Relaxed structures from a DFT study of C6H6 adsorbed on Si-terminated tetragonal WSi2(112) precovered with 14.5 Si per nm²

They can include metastable forms and reference structures, such as a clean host or a free molecule. Learned potentials proposed many of the starting structures, and made any amorphous part.

A slab (C6H6Si78W24), relaxed in rev-vdW-DF2 with the first 48 atoms held:
114
Lattice="12.8777 0 0 -3.2607 9.6582 0 0 0 27.5" pbc="T T F"
Si 3.079 3.092 6
Si 9.518 3.092 6
Si -0.154 6.311 6
Si 6.285 6.311 6
Si 3.051 9.531 6
Si 9.49 9.531 6
Si 5.51 2.3 6.67
Si 11.949 2.3 6.67
Si 2.276 5.519 6.67
Si 8.715 5.519 6.67
Si -0.957 8.739 6.67
Si 5.482 8.739 6.67
W 1.479 1.485 7.322
W 7.918 1.485 7.322
W 4.685 4.705 7.322
W 11.124 4.705 7.322
W 1.451 7.924 7.322
W 7.89 7.924 7.322
Si 3.887 0.671 7.973
Si 10.326 0.671 7.973
Si 0.654 3.89 7.973
Si 7.093 3.89 7.973
Si 3.86 7.109 7.973
Si 10.299 7.109 7.973
Si 3.085 3.098 8.643
Si 9.524 3.098 8.643
Si -0.148 6.317 8.643
Si 6.29 6.317 8.643
Si 3.057 9.537 8.643
Si 9.496 9.537 8.643
W 5.493 2.283 9.294
W 11.932 2.283 9.294
W 2.26 5.503 9.294
W 8.699 5.503 9.294
W -0.973 8.722 9.294
W 5.465 8.722 9.294
Si 1.462 1.468 9.946
Si 7.901 1.468 9.946
Si 4.668 4.688 9.946
Si 11.107 4.688 9.946
Si 1.435 7.907 9.946
Si 7.874 7.907 9.946
Si 3.893 0.676 10.616
Si 10.332 0.676 10.616
Si 0.66 3.896 10.616
Si 7.099 3.896 10.616
Si 3.866 7.115 10.616
Si 10.304 7.115 10.616
W 9.489 9.531 11.236
W 3.088 3.094 11.313
W 9.509 3.084 11.255
W -0.158 6.326 11.288
W 6.282 6.319 11.335
W 3.043 9.512 11.315
Si 5.506 2.257 11.897
Si 11.917 2.278 11.9
Si 2.261 5.501 11.918
Si 8.718 5.506 11.89
Si -1.026 8.745 11.934
Si 5.468 8.711 11.923
Si 1.448 1.473 12.578
Si 4.69 4.71 12.63
Si 7.957 8.002 12.568
Si 7.92 1.46 12.69
Si 11.102 4.68 12.652
Si 1.427 7.929 12.698
W 10.355 0.705 13.232
W 0.646 3.901 13.161
W 7.135 3.874 13.191
W 3.863 0.717 13.266
W 3.84 7.111 13.347
W 10.324 7.098 13.262
Si 9.562 3.122 13.842
Si -0.184 6.26 13.842
Si 6.347 6.236 13.938
Si 2.958 3.095 13.97
Si 2.999 9.514 13.962
Si -0.519 1.898 14.427
Si 5.421 2.584 14.484
Si 8.728 5.508 14.48
Si 2.095 5.633 14.546
Si -0.895 8.635 14.535
Si 5.377 9.068 14.49
Si 8.818 8.736 14.781
Si 2.691 1.294 15.621
Si -0.422 4.141 15.65
Si 4.845 5.982 15.734
Si 9.678 1.48 15.799
Si 7.773 3.292 15.788
Si -2.007 6.029 15.816
Si 4.909 0.432 16.017
Si 7.231 7.25 16.034
Si 3.521 7.886 16.094
Si 0.423 0.63 16.175
Si 3.807 3.851 16.214
Si -0.564 7.763 16.734
Si 1.662 4.844 16.76
Si 5.691 2.508 16.95
Si 8.669 5.393 16.899
Si 5.577 8.953 16.883
Si 11.694 2.268 16.996
Si 1.647 7.097 17.347
C -1.06 8.396 18.546
H -2.103 8.741 18.556
H 2.868 0.837 18.965
C -0.079 9.448 18.957
C 1.545 7.631 19.238
C -0.856 7.13 19.324
C 1.175 9.082 19.285
H 5.194 0.156 19.57
H -1.724 6.516 19.572
C 0.398 6.764 19.663
H 2.486 7.4 19.753
H 0.602 5.836 20.199

A slab (C6H6Si78W24), relaxed in rev-vdW-DF2 with the first 48 atoms held:
114
Lattice="12.8777 0 0 -3.2607 9.6582 0 0 0 27.5" pbc="T T F"
Si 3.079 3.092 6
Si 9.518 3.092 6
Si -0.154 6.311 6
Si 6.285 6.311 6
Si 3.051 9.531 6
Si 9.49 9.531 6
Si 5.51 2.3 6.67
Si 11.949 2.3 6.67
Si 2.276 5.519 6.67
Si 8.715 5.519 6.67
Si -0.957 8.739 6.67
Si 5.482 8.739 6.67
W 1.479 1.485 7.322
W 7.918 1.485 7.322
W 4.685 4.705 7.322
W 11.124 4.705 7.322
W 1.451 7.924 7.322
W 7.89 7.924 7.322
Si 3.887 0.671 7.973
Si 10.326 0.671 7.973
Si 0.654 3.89 7.973
Si 7.093 3.89 7.973
Si 3.86 7.109 7.973
Si 10.299 7.109 7.973
Si 3.085 3.098 8.643
Si 9.524 3.098 8.643
Si -0.148 6.317 8.643
Si 6.29 6.317 8.643
Si 3.057 9.537 8.643
Si 9.496 9.537 8.643
W 5.493 2.283 9.294
W 11.932 2.283 9.294
W 2.26 5.503 9.294
W 8.699 5.503 9.294
W -0.973 8.722 9.294
W 5.465 8.722 9.294
Si 1.462 1.468 9.946
Si 7.901 1.468 9.946
Si 4.668 4.688 9.946
Si 11.107 4.688 9.946
Si 1.435 7.907 9.946
Si 7.874 7.907 9.946
Si 3.893 0.676 10.616
Si 10.332 0.676 10.616
Si 0.66 3.896 10.616
Si 7.099 3.896 10.616
Si 3.866 7.115 10.616
Si 10.304 7.115 10.616
W 3.086 3.088 11.322
W 9.513 3.093 11.267
W -0.168 6.321 11.292
W 6.293 6.32 11.321
W 3.047 9.519 11.284
W 9.494 9.531 11.258
Si 5.503 2.265 11.887
Si 11.914 2.281 11.905
Si 2.262 5.492 11.914
Si 8.71 5.52 11.897
Si -1.004 8.723 11.925
Si 5.476 8.721 11.907
Si 1.462 1.47 12.626
Si 4.666 4.686 12.645
Si 7.94 8.005 12.559
Si 7.915 1.461 12.68
Si 11.098 4.702 12.668
Si 1.417 7.935 12.698
W 0.638 3.905 13.192
W 7.118 3.878 13.178
W 3.856 7.115 13.238
W 3.912 0.707 13.256
W 10.343 0.699 13.251
W 10.303 7.125 13.326
Si 9.534 3.124 13.85
Si 6.28 6.209 13.914
Si -0.214 6.323 13.863
Si 3.019 9.514 13.891
Si 2.944 3.03 13.995
Si -0.513 1.899 14.415
Si 5.403 2.552 14.47
Si 8.695 5.469 14.486
Si 2.057 5.789 14.467
Si 5.34 9.032 14.476
Si -1.213 9.072 14.524
Si 8.597 8.638 14.857
Si -0.468 4.139 15.655
Si 4.594 6.24 15.664
Si 4.576 0.458 15.842
Si 9.595 1.514 15.799
Si 7.669 3.241 15.778
Si 10.793 6.003 15.809
Si 3.853 3.977 16.117
Si 7.054 7.146 16.075
Si 0.158 0.54 16.239
Si 3.187 8.239 16.323
Si 1.665 4.864 16.626
Si -0.571 7.552 16.837
Si 5.558 2.44 16.913
Si 8.564 5.346 16.886
Si 5.47 8.974 16.853
Si 2.365 0.141 16.966
Si 11.573 2.301 17.013
Si 1.597 7.009 17.579
H 8.88 1.42 19.406
C 7.875 1.738 19.696
H 3.813 9.39 19.702
H 8.396 3.833 19.768
C 6.863 0.791 19.864
C 7.605 3.093 19.9
C 5.58 1.198 20.237
C 6.321 3.501 20.268
H 4.788 0.456 20.363
C 5.309 2.553 20.439
H 6.108 4.561 20.421
H 4.304 2.872 20.723

A slab (C6H6Si78W24), relaxed in rev-vdW-DF2 with the first 48 atoms held:
114
Lattice="12.8777 0 0 -3.2607 9.6582 0 0 0 27.5" pbc="T T F"
Si 3.079 3.092 6
Si 9.518 3.092 6
Si -0.154 6.311 6
Si 6.285 6.311 6
Si 3.051 9.531 6
Si 9.49 9.531 6
Si 5.51 2.3 6.67
Si 11.949 2.3 6.67
Si 2.276 5.519 6.67
Si 8.715 5.519 6.67
Si -0.957 8.739 6.67
Si 5.482 8.739 6.67
W 1.479 1.485 7.322
W 7.918 1.485 7.322
W 4.685 4.705 7.322
W 11.124 4.705 7.322
W 1.451 7.924 7.322
W 7.89 7.924 7.322
Si 3.887 0.671 7.973
Si 10.326 0.671 7.973
Si 0.654 3.89 7.973
Si 7.093 3.89 7.973
Si 3.86 7.109 7.973
Si 10.299 7.109 7.973
Si 3.085 3.098 8.643
Si 9.524 3.098 8.643
Si -0.148 6.317 8.643
Si 6.29 6.317 8.643
Si 3.057 9.537 8.643
Si 9.496 9.537 8.643
W 5.493 2.283 9.294
W 11.932 2.283 9.294
W 2.26 5.503 9.294
W 8.699 5.503 9.294
W -0.973 8.722 9.294
W 5.465 8.722 9.294
Si 1.462 1.468 9.946
Si 7.901 1.468 9.946
Si 4.668 4.688 9.946
Si 11.107 4.688 9.946
Si 1.435 7.907 9.946
Si 7.874 7.907 9.946
Si 3.893 0.676 10.616
Si 10.332 0.676 10.616
Si 0.66 3.896 10.616
Si 7.099 3.896 10.616
Si 3.866 7.115 10.616
Si 10.304 7.115 10.616
W 9.485 9.531 11.227
W 3.078 3.092 11.343
W 9.518 3.084 11.265
W -0.16 6.328 11.286
W 6.285 6.316 11.337
W 3.042 9.515 11.308
Si 5.504 2.256 11.893
Si 11.926 2.291 11.898
Si 2.264 5.501 11.926
Si 8.714 5.503 11.887
Si -1.029 8.744 11.921
Si 5.474 8.714 11.913
Si 1.417 1.448 12.611
Si 4.69 4.708 12.627
Si 11.107 4.691 12.637
Si 7.96 7.995 12.566
Si 7.931 1.459 12.68
Si 1.429 7.937 12.673
W 10.378 0.693 13.231
W 0.646 3.933 13.216
W 7.14 3.865 13.19
W 3.858 0.696 13.268
W 3.853 7.116 13.313
W 10.308 7.098 13.266
Si 9.575 3.127 13.847
Si -0.223 6.288 13.823
Si 6.333 6.224 13.927
Si 3.028 9.509 13.918
Si 2.968 3.048 13.99
Si -0.479 1.835 14.381
Si 5.442 2.545 14.479
Si 8.704 5.51 14.485
Si -0.994 8.694 14.535
Si 5.4 9.047 14.482
Si 2.003 5.847 14.588
Si 8.836 8.758 14.804
Si 2.683 1.254 15.647
Si -0.539 4.077 15.605
Si 4.802 5.984 15.709
Si 9.63 1.456 15.776
Si 7.763 3.268 15.779
Si 10.826 6.022 15.81
Si 4.919 0.385 15.944
Si 7.189 7.22 16.039
Si 3.494 7.918 16.057
Si 3.857 3.81 16.151
Si 0.414 0.517 16.41
Si 1.594 4.536 16.728
Si -0.577 7.747 16.678
Si 11.65 2.196 16.898
Si 5.703 2.44 16.947
Si 8.633 5.368 16.907
Si 1.577 6.82 16.945
Si 5.556 8.948 16.887
H 9.572 8.404 18.046
C -2.556 9.21 18.142
C -1.153 8.608 18.296
H 0.907 9.395 18.694
C -0.161 9.599 18.827
H -1.207 7.755 19.015
C 0.349 0.485 19.245
H 12.173 0.613 19.499
C 2.704 1.015 19.549
C 1.306 1.208 19.874
H 3.45 1.704 19.952
H 1.035 1.935 20.641

A slab (C6H6Si78W24), relaxed in rev-vdW-DF2 with the first 48 atoms held:
114
Lattice="12.8777 0 0 -3.2607 9.6582 0 0 0 27.5" pbc="T T F"
Si 3.079 3.092 6
Si 9.518 3.092 6
Si -0.154 6.311 6
Si 6.285 6.311 6
Si 3.051 9.531 6
Si 9.49 9.531 6
Si 5.51 2.3 6.67
Si 11.949 2.3 6.67
Si 2.276 5.519 6.67
Si 8.715 5.519 6.67
Si -0.957 8.739 6.67
Si 5.482 8.739 6.67
W 1.479 1.485 7.322
W 7.918 1.485 7.322
W 4.685 4.705 7.322
W 11.124 4.705 7.322
W 1.451 7.924 7.322
W 7.89 7.924 7.322
Si 3.887 0.671 7.973
Si 10.326 0.671 7.973
Si 0.654 3.89 7.973
Si 7.093 3.89 7.973
Si 3.86 7.109 7.973
Si 10.299 7.109 7.973
Si 3.085 3.098 8.643
Si 9.524 3.098 8.643
Si -0.148 6.317 8.643
Si 6.29 6.317 8.643
Si 3.057 9.537 8.643
Si 9.496 9.537 8.643
W 5.493 2.283 9.294
W 11.932 2.283 9.294
W 2.26 5.503 9.294
W 8.699 5.503 9.294
W -0.973 8.722 9.294
W 5.465 8.722 9.294
Si 1.462 1.468 9.946
Si 7.901 1.468 9.946
Si 4.668 4.688 9.946
Si 11.107 4.688 9.946
Si 1.435 7.907 9.946
Si 7.874 7.907 9.946
Si 3.893 0.676 10.616
Si 10.332 0.676 10.616
Si 0.66 3.896 10.616
Si 7.099 3.896 10.616
Si 3.866 7.115 10.616
Si 10.304 7.115 10.616
W 9.483 9.535 11.238
W 3.08 3.09 11.341
W 9.517 3.08 11.267
W -0.159 6.325 11.269
W 6.296 6.313 11.32
W 3.046 9.523 11.266
Si 5.493 2.258 11.919
Si 11.922 2.268 11.92
Si 2.275 5.504 11.912
Si 8.717 5.513 11.89
Si -1.026 8.756 11.944
Si 5.456 8.713 11.965
Si 1.457 1.466 12.618
Si 11.114 4.692 12.633
Si 1.464 7.971 12.637
Si 7.942 7.987 12.554
Si 7.917 1.441 12.652
Si 4.693 4.69 12.659
W 0.651 3.925 13.191
W 7.148 3.854 13.212
W 3.858 7.133 13.21
W 10.333 7.102 13.231
W 3.88 0.708 13.256
W 10.344 0.667 13.27
Si 9.57 3.163 13.806
Si -0.19 6.269 13.795
Si 6.288 6.153 13.923
Si 2.972 3.147 14.032
Si -0.467 1.844 14.435
Si 2.82 9.308 14.351
Si 5.7 2.159 14.497
Si 8.678 5.607 14.486
Si 2.107 5.807 14.543
Si -0.745 8.559 14.557
Si 5.24 9.127 14.614
Si 8.823 8.755 14.751
Si 2.705 1.282 15.58
Si 4.674 6.491 15.638
Si 9.823 1.671 15.663
Si -0.367 4.152 15.658
Si 7.86 3.344 15.756
Si 10.829 6.013 15.767
Si 3.854 4.25 16.049
Si 7.316 7.131 15.993
Si 0.506 0.51 16.245
Si 2.763 8.778 16.724
Si 1.643 4.918 16.81
Si 1.115 7.176 16.826
Si 5.674 2.929 16.867
Si 8.715 5.341 16.925
Si -1.136 7.979 16.878
Si 4.594 0.926 17.025
Si 11.808 2.232 16.99
Si 5.213 8.444 16.982
H 1.959 1.865 19.025
H 0.051 9.453 19.321
C 2.978 1.934 19.415
C 3.758 0.769 19.541
H 2.921 4.077 19.658
C 3.516 3.169 19.773
C 5.055 0.847 20.081
H 2.387 9.596 20.198
C 4.823 3.245 20.263
C 5.587 2.084 20.429
H 5.247 4.216 20.526
H 6.603 2.152 20.822
